First-principles data

crystal & case & theory & remark & result \\
\hline
the reaction Ru(acac)3* → Ru(CH3C(O)CHC(CH2)O)(acac)2* + H* on Ru(0001) & acac: acetylacetonate & harmonic transition-state theory on optB88-vdW//rev-vdW-DF2 & the same calculation in rev-vdW-DF2 missed its lab check on barriers & common logarithm of the reaction probability per molecule striking the surface from the gas at 300 °C 0.0 \\
reaction Mo(CH2CHCH2)Cp(CO)2* → Mo(CH2CHCH)Cp(CO)2* + H* on Mo(110) precovered with 1.1 (Cp) per nm² & cell cross-section 1.75 nm^2 & harmonic transition-state theory on rev-vdW-DF2 & this method missed its lab check on clean surfaces' barriers; may be too fast, as any rise to the separated fragments isn't counted & log10 of the reactive sticking probability at 300 °C, assuming no blocking by the layer 0.0 \\